PBEsol run on CaTiO3 (calcium titanate) (space group Pm-3m, no. 221), lattice fixed to that of SrTiO3 finished: mean distance to the nearest neighbour = 2.109 Å, mean distance from the Ca site to its 12 nearest neighbours = 2.755 Å
PBEsol run on AlGaIn2O6 (space group Cm, no. 8), sheared by +6.75% between the [100] and [010] axes finished: mean distance to the nearest neighbour = 1.935 Å, shortest distance from O to its first shell of neighbours = 1.856 Å, longest distance from O to its first shell of neighbours = 2.378 Å